Simulation summary

formula, symmetry, method, calculated maximum gap around the Fermi energy [eV], calculated E_gap (HOMO-LUMO) [eV]
Mg3O8Sn5, "Pm, No. 6", optB86b-vdW, 0.693, 0.693